DFT results

crystal & symmetry & functional & remark & energy relative to the C2/m ordering with 100% unlike pairs [meV/atom] \\
\hline
K$_{4}$AgAuP$_{2}$ (potassium silver gold phosphide) & Cm & PBE & doubtful: it includes the strain energy of another functional's geometry & 0.392 \\